DFT results

Formula	Theory	Remark	Result
a-(Zr0.81Ti0.19)O2	DFT (r2SCAN)	a learned potential made the glass	static dielectric constant 23.7
amorphous arsenic-selenium (9 at.% As and 91 at.% Se)	r2SCAN with HSE06's shift	a learned potential made the glass; this method failed a lab check: Tauc gap, between like materials	computed Tauc gap 1.56 eV
a-Sc-Zr-Hf-O (cation ratio Sc:Zr:Hf = 49:30:21)	r2SCAN+rVV10	a learned potential made the glass	density 5.618 g/cm³; Young's modulus 133 GPa; mean coordination of the cations 6.14; mean bond length 2.117 Å; formation energy -3.73 eV/atom
amorphous Si50La37Al13 oxide	DFT (r2SCAN)	a learned potential made the glass	formation energy -3.267 eV/atom
a-Ta-Hf-Al-O (cation ratio Ta:Hf:Al = 50:28:22)	DFT (r2SCAN)	a learned potential made the glass	static dielectric constant 16.2
a-(Al0.5Bi0.5)2O3	r2SCAN+rVV10	a learned potential made the glass	density 6.363 g/cm³; Young's modulus 70.3 GPa; mean coordination of the cations 4.62; mean bond length 2.042 Å; formation energy -2.25 eV/atom
a-In-Sn-W-Mg-O (cation ratio In:Sn:W:Mg = 69:19:7:5)	r2SCAN with HSE06's shift	a learned potential made the glass	computed Tauc gap 2.65 eV; refractive index at 633 nm 2.088
a-(Si0.4Hf0.35Zr0.25)O2	DFT (r2SCAN)	a learned potential made the glass	static dielectric constant 11.8
amorphous arsenic-tellurium-selenium (37 at.% As, 40 at.% Te and 23 at.% Se)	r2SCAN+rVV10	a learned potential made the glass	density 5.089 g/cm³; Young's modulus 17.5 GPa; mean coordination 2.42; mean bond length 2.583 Å; formation energy 0.0604 eV/atom
amorphous La64Al24Hf6Zr6 oxide	DFT (r2SCAN)	a learned potential made the glass	static dielectric constant 22.0
a-(Hf0.74Ti0.26)O2	r2SCAN with HSE06's shift	a learned potential made the glass	computed Tauc gap 4.23 eV; refractive index at 633 nm 2.184
a-Zn-Ga-Sn-O (cation ratio Zn:Ga:Sn = 53:39:8)	r2SCAN with HSE06's shift	a learned potential made the glass	refractive index at 633 nm 1.976
a-Zn-Sn-Si-Ga-O (cation ratio Zn:Sn:Si:Ga = 46:23:17:14)	DFT (r2SCAN)	a learned potential made the glass	static dielectric constant 10.5
a-Sn-Ga-Si-In-O (cation ratio Sn:Ga:Si:In = 45:30:16:9)	r2SCAN+rVV10	a learned potential made the glass	density 5.515 g/cm³; Young's modulus 106 GPa; mean coordination of the cations 5.17; mean bond length 1.973 Å; formation energy -2.00 eV/atom
a-Al-Y-La-Si-O (cation ratio Al:Y:La:Si = 38:35:18:9)	DFT (r2SCAN)	a learned potential made the glass	computed gap with tail states 4.17 eV
amorphous germanium-arsenic-sulfur (31 at.% Ge, 31 at.% As and 38 at.% S)	r2SCAN with HSE06's shift	a learned potential made the glass	refractive index at 1550 nm 3.045
a-Ti-Nb-Si-Al-O (cation ratio Ti:Nb:Si:Al = 38:29:17:16)	r2SCAN+rVV10	a learned potential made the glass	density 3.692 g/cm³; Young's modulus 92.4 GPa; mean coordination of the cations 5.04; mean bond length 1.871 Å; formation energy -3.07 eV/atom
amorphous Hf51Sr30Zr19 oxide	r2SCAN+rVV10	a learned potential made the glass	density 6.982 g/cm³; Young's modulus 96.4 GPa; mean coordination of the cations 6.30; mean bond length 2.251 Å; formation energy -3.61 eV/atom
amorphous Sn70Ge30 oxide	r2SCAN+rVV10	a learned potential made the glass	density 5.853 g/cm³; Young's modulus 98.1 GPa; mean coordination of the cations 5.48; mean bond length 2.002 Å; formation energy -1.70 eV/atom
amorphous gallium-germanium-tellurium-selenium (12 at.% Ga, 25 at.% Ge, 42 at.% Te and 21 at.% Se)	r2SCAN with HSE06's shift	a learned potential made the glass	refractive index at 1550 nm 3.681
amorphous In/Mg-doped SnO2 (11 cation % In and 11 cation % Mg)	r2SCAN+rVV10	a learned potential made the glass	density 6.393 g/cm³; Young's modulus 134 GPa; mean coordination of the cations 5.81; mean bond length 2.076 Å; formation energy -1.85 eV/atom
a-Si20.1Al11.6Y7O47.8N13.5	DFT (r2SCAN)	a learned potential made the glass	formation energy -2.685 eV/atom
amorphous La72Sr28 oxide	r2SCAN with HSE06's shift	a learned potential made the glass	computed Tauc gap 4.67 eV; refractive index at 633 nm 2.005
nickel-titanium-boron amorphous alloy (79 at.% Ni, 14 at.% Ti and 7 at.% B)	DFT (r2SCAN)	a learned potential made the glass	density 8.167 g/cm³; mean coordination 12.1; mean bond length 2.483 Å; formation energy -0.150 eV/atom